{"compound": "Sb_3/(2×1)-O/Mo(110) (θ_O = 0.5 ML, O at 3-fold hollow sites)", "system": "putative ground state, reactive adsorption included", "method": "r2SCAN+rVV10", "remark": "it reacts with the surface, and a lower structure may well be missing", "r_min(Sb-Sb) within the cluster [Å]": 3.00, "nearest-neighbor distance to a surface Mo atom [Å]": 2.76, "net Bader charge of the cluster [e]": -0.46, "net Hirshfeld spin moment of the cluster [Bohr magnetons]": 0.0, "energy to detach the cluster from the support with its shape held frozen (positive if bound) [eV]": 7.91}